DFT results

Q: What does r2SCAN meta-GGA give for Ta3WC3 (R3m)?
A: The rigidity modulus is 183 GPa and the Young's modulus of elasticity is 461 GPa.